Formula, Space group, Case, Method, Remark, net spin magnetic moment per cell [μ_B], Largest on-site spin moment [μ_B]
Ba2ZrTiO6, P4mm, "Ta substituting for Zr, 1 in 4", r2SCAN+D3(BJ), doubtful, 0.333, 0.049
LiNb3O8, P1, "neutral O vacancy (site 4 of 8), 36-atom cell", DFT (PBEsol), doubtful: it relaxed to a cell whose proportions differ from the given one's by over 8%, 1.778, 0.187
RbNbCl₆, No. 166, "S_Cl center, substituted fraction x = 1/24", DFT (r2SCAN), -, 1.001, 0.498
BaHfN2, P4/nmm, "Ta substituting for Hf, 1 in 8", TASK, doubtful, 0.185, 0.083